gaseous PF4, name: phosphorus tetrafluoride by binary-encounter-Bethe (BEB) theory on G0W0 levels//ωB97X-D3(BJ) (remark: not checked against measurements) → electron-impact ionization rate coefficient (Maxwellian electrons, kT = 2 eV) 3e-17 m³/s, electron-impact ionization rate coefficient (Maxwellian electrons, kT = 3 eV) 3.5e-16 m³/s, electron-impact ionization rate coefficient (Maxwellian electrons, kT = 5 eV) 3.6e-15 m³/s, electron-impact ionization rate coefficient (Maxwellian electrons, kT = 10 eV) 2.8e-14 m³/s
oxidation of the Si–H bond in the silicon cluster model SiH(SiH₃)₂–H by aqueous H₂O₂, 6 more waters included explicitly, 1 mol dm⁻³ etchant, oxidation proceeds stepwise by ωB97M-V/SMD//B3LYP-D4 (remark: this method missed its lab check; the change with temperature is unreliable) → Gibbs energy barrier at 80 °C (largest rise from the reactants or any minimum reached first) 155.3 kJ/mol, log10 of the Eyring rate per bond in s⁻¹ (80 °C, 1 mol/L of etchant) -10.1
corundum-type Ga₂O₃, interstitial Pt by r²SCAN with HSE06 band edges (remark: a lower state may be missing; spin-orbit coupling matters here, and is left out; less sure for a partly filled d or f shell; the host's gap may be too narrow) → transition level above valence band (+2/0) 3.32 eV, transition level below conduction band (+2/0) 1.32 eV
Si(111):H with a single H on every topmost Si atom, C atom (in CH3; bonded to 3 H, and to Si of the surface) of reacted CH2 (turned into CH3 (with H from the slab, on Si)), areal coverage of 0.87 per square nanometer by HSE06 ΔSCF on r²SCAN+rVV10 geometries (remark: not checked against measurements; other products may be lower) → core-level C 1s binding-energy shift (relative to C bonded to 4 H in gaseous CH4) -2.09 eV
an O vacancy near the interface of SiO2 on the polar faces of GaN, 1.1 Å into the amorphous SiO2 from interface 2, the N face, (000-1), of GaN against SiO2, total charge 0, reaction: Si-Si + H2 → Si-H + H-Si by HSE06 + transition-state theory with a kT/h prefactor (remark: one path at one site in one model; not checked against measurements) → log10 of the zero-point-corrected forward rate per second (at 125 °C) -19.8, log10 of the zero-point-corrected forward rate per second (at 400 °C) -6.2, log10 of the zero-point-corrected reverse rate per second (at 125 °C) -9.1, log10 of the zero-point-corrected reverse rate per second (at 400 °C) 0.1
amorphous Si4O5N2, reaction Si-O + HCl → Si-Cl + H-O of one molecule with one Si-O bond, at one 1.64 Å bond picked for a low transition state and for a low product, with the attacked Si bonded to 3 O and 1 N, and the leaving O to 2 Si at an angle of 94° to the bond by r²SCAN on r²SCAN+rVV10 geometries (remark: barely checked against measurements; a learned potential made the glass; probably about 0.2 eV too low, to judge by coupled cluster on molecules) → transition-state energy (relative to the free gas and the empty glass) 0.34 eV, activation barrier (from the molecule's lowest state beside the bond) 0.53 eV
ScAl₇N₈ (Cm), Re replacing Al, ordered alloy, Wyckoff position 2a, coordinated by 4 N at an average distance of 1.91 Å by HSE06 → distance from the Re atom to its nearest neighbour, N (charge -2) 2.10 Å, displacement of the Re atom from the lattice site (charge -2) 0.36 Å, distance from the Re atom to its nearest neighbour, N (charge -3) 2.09 Å, displacement of the Re atom from the lattice site (charge -3) 0.44 Å
single Ti interstitial in amorphous SiOₓ, x = 1.5, q = +1, cell-to-cell mean by HSE06 on r²SCAN geometries (remark: not checked against measurements; the glass is a bond-switching model; charge or spin leaves the guest in some cells; an electronic state is unsure) → barrier to migrate 10 Å from its lowest site 1.42 eV
AuAl₂ (Fm3̄m), N at a vacancy of Au near Au on Al's site by r2SCAN → distance from the N defect atom to the nearest Au site of the perfect lattice 1.14 Å
SiO₂ on 4H-SiC(0001) and (000-1), added S atom (bonded to 1 H at 1.34 Å and 2 Si at 2.27 to 2.42 Å; 1.3 Å into the amorphous SiO2 from the interface at the Si face (0001) of 4H-SiC) at a Si dangling bond (backed by three C) with added SH (charge 0; 0.8 Å into the amorphous SiO2 from the interface at the Si face (0001) of 4H-SiC) in a stack by PBEsol ΔSCF on HSE06 geometries (remark: atoms' shifts narrowly missed their lab check; one small model of the interface) → core-level S 2p3/2 binding energy (from the valence band maximum of 4H-SiC, calibrated to one measured line) 161.88 eV
bare anatase TiO2(001), etch step CCl4(g) → CCl3 (near the surface, with no covalent bond to it) + Cl (on 1 Ti), with the surface's Ti-O and Ti-O parted, where the CCl3 is held as a cation (CCl4 breaking its C-Cl bond), 1.28 nm² cell by HSE06-D3(BJ)//r²SCAN+rVV10 (remark: not checked against measurements; the surface is metastable, as it has a lower form) → adsorption energy before reaction (negative if bound) -0.69 eV, reaction energy (from the separated reactants to the product) -0.15 eV
the aqueous half-reaction [VOF(OH)(H2O)3] + e⁻ ⇌ [VF(OH)3(H2O)]⁻ + H2O by PBE0-D3(BJ)/SMD//B3LYP-D4 with no outer waters and a literature proton hydration energy (remark: the same calculation in ωB97M-V/SMD missed its lab check; the method's mean absolute error on like measurements is 0.38 V) → standard reduction potential vs SHE -0.08 V
a bilayer of GaSe-type Ga2SeTe (Te-Ga-Ga-Se from the bottom) on SnSe2 in AbC AbbA stacking, sites lettered from the bottom, anions in capitals, strained to a common lattice by optB86b-vdW (remark: not checked against measurements; rough, as the gap is nearly or fully closed) → electrostatic potential step (vacuum above minus below) 60.9 mV, interlayer shear mode of rigid layers 16.2 cm-1, interlayer breathing mode of rigid layers 24.3 cm-1
an O vacancy with added N near the interface of amorphous Al2O3 on amorphous InGaZnO4, 6.4 Å into the amorphous InGaZnO4 from interface 1 by HISS (remark: one site in one model; a metastable level in HSE06; the passivant doesn't stay bonded at the defect; includes a wider rearrangement of the stack; an unsure charge correction; its depth differs with its charge; the same calculation in HSE06 missed its lab check) → transition level above valence band of amorphous InGaZnO4 (+5/+4) 2.37 eV
amorphous mixed oxide of indium, gallium and zinc in the atomic proportions 1:4:1, O atom (bonded to 1 In and 2 Ga; to 1 In and 3 Ga without the defect; 2.12 Å from the defect) at an O vacancy holding one H (charge +1; as H on metal; the missing O was bonded to 1 In, 1 Ga and 2 Zn; nearest metals Zn at 1.9 Å, Zn at 1.9 Å, In at 2.2 Å, Ga at 2.5 Å and Ga at 3.6 Å) by r2SCAN (remark: not checked against measurements; a learned potential made the glass; without the cell's charged background, about 0.2 eV higher per unit of positive charge; with the core hole its sign may differ) → initial-state O 1s binding-energy shift (relative to its element's mean in the defect-free film) -0.01 eV, initial-state O 1s binding-energy shift (relative to the same atom without the defect) 0.07 eV
amorphous MgSiO3, one He atom, at one cell's lowest site, centred 2.37 Å from the nearest atom of the undisturbed glass, closest contact He to O 2.48 Å by PBE0-D3(BJ) on r²SCAN+rVV10 geometries (remark: not checked against measurements; a learned potential made the glass) → solution energy (from the free gas, negative if bound) 0.09 eV
formation of MoO(HCOO)(OH)Cl₂ from MoO₂Cl₂ and HCOOH via gas-phase addition by transition-state theory with Eckart tunneling on PW6B95-D3(BJ)//ωB97X-D3(BJ) (remark: not checked against measurements; may be far slower at low pressure) → log10 of the rate constant in cm³ molecule⁻¹ s⁻¹ (100 °C, high-pressure limit) -17.3, log10 of the rate constant in cm³ molecule⁻¹ s⁻¹ (200 °C, high-pressure limit) -16.8, log10 of the rate constant in cm³ molecule⁻¹ s⁻¹ (300 °C, high-pressure limit) -16.5, log10 of the rate constant in cm³ molecule⁻¹ s⁻¹ (400 °C, high-pressure limit) -16.2
dissociation of adsorbed CH₂C(C)O into adsorbed CHC(C)O and H on the Al/Ru-terminated RuAl(110) surface by RPBE//rev-vdW-DF2 (remark: not checked against measurements) → reaction energy (each species adsorbed separately) 0.29 eV
clean Mo(110) surface, band of the skeletal bend at CH bonded to two C and two Mo (mixed with the Mo-C stretch of CH bonded to two C and Mo; the lower in wavenumber of 2 such; 2 modes per cell) at the reacting site after the step aniline → NHPh* + H* (aniline dissociates at a bond to H), 1.1 nm² per periodic cell by PBEsol (remark: not checked against measurements; the product may have lower forms) → infrared intensity (per cell, field normal to the surface) 0.0 km/mol
H interstitial near where pseudomorphic In₀.₅Ga₀.₅As meets the (001) face of InP, 7.0 Å into InP from interface 1, charge +1 configuration bonded to 1 P, charge -1 configuration bonded to 1 In by HISS (remark: one site in one model; a metastable level in HSE06; its depth differs with its charge; the same calculation in HSE06 missed its lab check) → transition level above valence band of In0.5Ga0.5As (0/-1) 0.69 eV
freestanding anatase (I41/amd) TiO₂ (101) slab with 6 cation layers, 2×1 cell, bare, 2 Ga on Ti sites and 1 O vacancy per 39 Å² cell, dopants in the middle layers by LDA on r²SCAN+rVV10 geometries (remark: not checked against measurements) → solution energy (taking up β-Ga2O3 and giving off rutile TiO2) 0.931 eV per Ga, magnitude of the change on doping in the vacuum-level step 0.06 eV
C diffusion along the Σ9 (114)[1-10] symmetric tilt grain boundary in fcc Rh by PBEsol (remark: the same calculation in r2SCAN missed its lab check) → segregation energy from its most stable site in bulk Rh (negative if bound) -0.55 eV
amorphous In-Ga oxide (In:Ga = 1:5), In atom (bonded to 6 O; 3.32 Å from the defect) at an O vacancy with one H 2.8 Å away (charge -1; as H on metal; the missing O was bonded to 3 Ga; the metals nearest to the vacant site are Ga at 1.5 Å, Ga at 1.7 Å, Ga at 2.2 Å, Ga at 3.2 Å and Ga at 3.3 Å) by r2SCAN (remark: such values missed their lab check, which had only other elements; a learned potential made the glass; metals trap two of the electrons, and in HSE06 such forms are almost never as stable as charge +1) → quadrupole coupling C_Q of ¹¹⁵In -151 MHz, field-gradient asymmetry η 0.65
sapphire (Al₂O₃), Nb replacing Al, charge -1, spin 3/2, about C3 symmetry, nucleus: Al with 6 O at 1.87 to 1.98 Å, 2.68 Å from the atom with the most spin by r²SCAN on HSE06 geometries → quadrupole coupling eQVzz/h of ²⁷Al 1.71 MHz, net spin on the atom (in its Voronoi cell) 0.015 electrons
bare monoclinic-phase ZrO₂ (1̄11) substrate, surface Zr atom (bonded to 6 O, and to S of the adsorbate; 1.3 Å below the adsorbate-free surface's top heavy atom) beside reacted BuSH (split into C4H9S (on Zr) and H (on O)), areal coverage of 0.75 per square nanometer by PBEsol ΔSCF on r²SCAN+rVV10 geometries (remark: its lab check passed, but had no case like this; other products may be lower; less sure for a transition metal in a compound) → core-level Zr 3d5/2 binding-energy shift (relative to the substrate's own line) -0.24 eV
Nb₂O₅ with an amorphous structure, reaction Nb-O + CH3OH → Nb-OCH3 + H-O of one molecule with one Nb-O bond, pre-reaction complex at one 2.05 Å bond chosen for a low-energy transition state, attacked Nb bonded to 6 O, leaving O bonded to 2 Nb, Nb–O–Nb angle 135° by r²SCAN+rVV10 (remark: a learned potential made the glass) → distance from the attacked Nb to the leaving O 2.07 Å, distance from the attacked Nb to the molecule's O 2.27 Å, distance from the molecule's O to the transferred H 0.98 Å, distance from the leaving O to the transferred H 2.77 Å
Si-Si + N complex at a regular bond near the Si₄O₅N₂/Si(001) interface, 1.0 angstroms inside the silicon from interface 1 by r2SCAN (remark: one site in one model; not checked against measurements) → binding energy (positive if bound) relative to a free N atom (charge 0 before and after) 5.25 eV, binding energy (positive if bound) relative to a free N atom (Fermi level at the VBM of Si) 5.25 eV, binding energy (positive if bound) relative to a free N atom (Fermi level at mid-gap of Si) 5.47 eV, binding energy (positive if bound) relative to a free N atom (Fermi level at the CBM of Si) 5.85 eV
substitutional Mo on the Cu sublattice at the (211) twin boundary in θ-CuAl₂, most stable site, solute coverage of 1 atom per 0.74 nm² by r2SCAN → shortest Mo-Cu distance from the solute 2.50 Å, shortest Mo-Al distance from the solute 2.52 Å, Voronoi volume of the Mo solute 13.5 Å³
m-HfO₂, interstitial Ni, spin magnetic moments of 0 and 1 μB in charge states +2 and +1, respectively by HSE06 (remark: a lower electronic state was found; such barriers missed their lab check, and real ones can be far lower) → classical capture barrier from the configuration-coordinate curves (electron capture at charge +2) 0.55 eV, Marcus capture barrier (electron capture at charge +2) 0.51 eV
InAl₃P₄ (P4̄3m), interstitial F, alloy with ordered site occupancies, growth conditions best suited to forming the defect, μ_F − μ_F(elemental) = -4.67 eV by r²SCAN with HSE06 band edges (remark: a lower state may be missing; not checked against measurements) → formation energy with Fermi level at valence band top (charge +1) 2.14 eV, formation energy with Fermi level at valence band top (charge -1) 3.17 eV, formation energy with Fermi level in mid gap 1.97 eV
amorphous mixed oxide of indium, gallium and zinc in the atomic proportions 1:3:6, O atom (bonded to 1 Ga and 3 Zn; 3.15 Å from the defect) at interstitial H (charge -1; as H on metal; nearest metals Zn at 1.7 Å, Zn at 1.9 Å, Zn at 2.0 Å, Zn at 3.1 Å and Zn at 3.4 Å) by LAK on r²SCAN geometries (remark: such values missed their lab check; a learned potential made the glass; usually not the lowest form at this charge; includes a lasting rearrangement of the glass) → quadrupole coupling C_Q of ¹⁷O -2.42 MHz
PH₃ on cubic (zinc-blende) ZnS(110) precovered with one H₂S per top Zn site, of which one third is dissociated as SH + H, molecular adsorbate, areal density 0.82 nm⁻² by HSE06-D3//r²SCAN+rVV10 (remark: not checked against measurements) → adsorption energy (negative if bound) -0.38 eV